Computed values

crystal  symmetry  system  theory  formation enthalpy [eV]
PbSnSe2  -  Pb_Sn[0] defect in a sheet, supercell size: 36 atoms, reference: pure elements  rVV10  -0.03
WPdNi6  P4/mmm  neutral Pd vacancy, 32-atom cell, from the pure elements  PET-OMat-S (machine-learned potential)  1.47